Computed values

Task: estimate the GGA-PBEsol result for Pd-site Zn (Zn_Pd) (next to 2 Au and 10 Pd) in Pd₇Au (Fm3̄m, #225) (1 out of 28).
Answer: substitutional energy -1.41 eV

Q: What does r2SCAN+SOC give for PdCu₂Sn₂ (P6̄m2, #187)?
A: The E_form is -0.08 eV atom⁻¹.